Calculated properties

HSE06 ΔSCF on r²SCAN geometries run on amorphous InGaZnO4 of low density (5.53 g/cm³), In atom (with a share of the trapped electrons; neighbours O at 2.10, 2.15, 2.18, 2.47 and 2.50 Å; nearest metal Zn at 2.94 Å; 4.96 Å from the defect) at interstitial H (charge -1; as a hydroxyl; nearest metals Zn at 2.5 Å, Ga at 2.6 Å, In at 2.7 Å, Zn at 2.8 Å and Ga at 3.0 Å) (remark: not checked against measurements; a learned potential made the glass; the structure isn't a minimum in HSE06; metals trap two of the electrons, and in HSE06 such forms are almost never as stable as charge +1; includes a lasting rearrangement of the glass; without the cell's charged background, about 0.2 eV higher per unit of positive charge) finished: indium 3d core-level binding energy minus its mean value in the film without defects = -0.08 eV